Calculated properties

Compound & Space group & Functional & Remark & Energy relative to the composition-weighted average of RbLiZnSe$_2$ and RbLiMgSe$_2$ in their I$\bar{4}$m2 forms [meV atom⁻¹] \\
\hline
Rb$_2$Li$_2$MgZnSe$_4$ & C222 & HSE & doubtful: it includes the strain energy of another functional's geometry & 2.407 \\